Simulation summary

Q: What does RPBE give for the (001) surface of Pt8In2P (#123)?
A: The adsorption energy of COOH by RPBE is -0.40 eV, the adsorption energy of COOH less that of HCOO by RPBE is 0.13 eV and the adsorption energy of HCOO by RPBE is -0.54 eV.

Q: What does RPBE give for the (0001) surface of Pt3In2 (#166)?
A: The adsorption energy of COOH by RPBE is -0.15 eV, the adsorption energy of HCOO by RPBE is -0.29 eV and the adsorption energy of COOH less that of HCOO by RPBE is 0.15 eV.